Calculated properties

r2SCAN+rVV10 run on RbCuAu2S2 (rubidium copper gold sulfide) (No. 12) finished: minimum Cu–S interatomic distance = 2.16 Å, minimum Au–S interatomic distance = 2.34 Å, minimum Rb–S interatomic distance = 3.37 Å
r2SCAN meta-GGA run on Ni-Ir compound NiIr2 (No. 8) finished: minimum Ni–Ir interatomic distance = 2.58 Å, nearest-neighbour spacing d(Ir–Ir) = 2.62 Å